* rock-salt TaN: PBEsol (remark: without LO-TO splitting) highest zone-center phonon 409 cm-1
* C1 N1 Nb1 Zr1 [R3m]: PBE density 7.408 g/cm³, mean distance to the nearest neighbour 2.251 Å, lattice constant a 3.212 Å, lattice constant c 15.81 Å, mean distance from the Nb site to its 6 nearest neighbours 2.249 Å
* cubic AlN [F-43m]: PBEsol electron effective mass 0.37 m_e
* O5 Ta1 V1 [C2/m], on the lattice of TaNbO5: PBE mean distance to the nearest neighbour 1.859 Å, mean distance from the V site to its 6 nearest neighbours 2.010 Å
* WPF [P-6m2], at 1 GPa: r²SCAN+rVV10 theoretical band gap 0.00 eV
* Ga1 In1 S3 [R3c]: r2SCAN formation energy -0.69 eV/atom
* SnSb2S2Te2, sheet, -0.5% biaxial strain in its plane: revPBE (remark: doubtful) electron affinity 4.14 eV
* scheelite-type KTcO4, at 3 GPa: r2SCAN (remark: without LO-TO splitting) highest zone-center phonon 961 cm-1
* AlGa3O6 [R3], -2% biaxial strain in the (0001) plane: GFN1-xTB (tight binding) volume 10.1 Å³/atom
* Cu2TeSe [P-6m2]: PBE lowest optical phonon at the zone centre (negative if imaginary) 78.77 cm⁻¹
* Hf2ZrV [Imm2], -0.5% biaxial strain in the (001) plane: PBEsol theoretical band gap 0.00 eV
* Co1 Mn1 Rh6 [P-6m2], -3.6% uniaxial strain along [1-100]: PBE volume 13.4 Å³/atom